ordered CdS₀.₅Se₀.₅ (R3̄m, No. 166), point defect S_Se[0], 28-atom host supercell | GGA-PBEsol | density of states within about 0.4 eV of the Fermi energy: 0.119 states/eV per atom
PtNiSi (F4̄3m, No. 216) | GGA-PBEsol | density of states within about 0.4 eV of the Fermi energy: 0.440 states/eV per atom